[N12] Ta3Nb3Te2 (R-3), 2 + 2 superlattice: density of states within about 0.4 eV of the Fermi energy = 0.524 states/eV per atom